Within rev-vdW-DF2, substitutional silicon on the titanium site in delta′-Ti2N (I41/amd) (12.5% Si doping) is found to have a density of states within about 0.4 eV of the Fermi energy of 0.536 states/eV per atom.

The (110) surface of cubic Li2 Na1 Sb1 (Fm-3m) (7.2 Å thin film) was studied in HSE06 hybrid DFT, where its calculated lowest direct band-gap energy E_dir equals 0.936 eV.

Within r2SCAN meta-GGA, substitutional titanium on the zirconium site in rhombohedral O1 Y3 Zr1 (R-3m) (site fraction 1/7) (remark: doubtful) is found to have a largest atomic spin magnetic moment of 2.321 Bohr magnetons.

Within DFT (PBEsol), a neutral iron-on-silicon antisite in monoclinic Fe1 Sc2 Si1 Sn1 (C2/m) (pure-element reservoirs, 30-atom supercell) is found to have an E_form of 2.3 eV.

The (110) surface of LaCN2F (P21/m) (12.6 Å film) was studied in PET-OMAD-S (machine-learned potential), where its surface energy equals 0.3 J m-2.

Substitutional tungsten on the molybdenum site in cubic Co1 Ga1 Mo1 (F-43m) (site fraction 1/8) was studied in SCAN+rVV10 (remark: doubtful: it includes the strain energy of another functional's geometry), where its substitution energy equals 0.2 eV.

The (100) surface of Hf3NbCN2 (I4mm) (11.2 Å film) was studied in HSE06 hybrid DFT (remark: doubtful: it includes the strain energy of another functional's geometry), where its surface energy equals 1.7 J m-2.

Within DFT (PBEsol), substitutional molybdenum on the vanadium site in AlB2-type VB2 (site fraction 1/8) is found to have a density of states within about 0.4 eV of the Fermi energy of 0.389 states/eV per atom.